First-principles data

formula; space group; case; method; result
Br6RhSc; #5; fixed RhAlBr6 cell; HSE06+D3; "average distance from each atom to its closest neighbor 2.498 Å; mean distance d_avg of the 6 nearest atoms from the Sc site 2.621 Å"
ordered NaIn0.5Ga0.5S2; #82; fixed Na2InGaSe4 cell; DFT-r2SCAN; "average distance from each atom to its closest neighbor 2.520 Å; mean distance d_avg of the 4 nearest atoms from the S site 2.710 Å"